First-principles data

O at the Σ9 (221)[1-10] symmetric tilt grain boundary in fcc Ir (one solute atom per 0.89 nm²) was studied in RPBE (remark: the same calculation in r2SCAN missed its lab check), where its E$_{seg}$ at the most favorable segregation site, relative to a substitutional site in bulk Ir (negative if bound) equals -0.86 eV.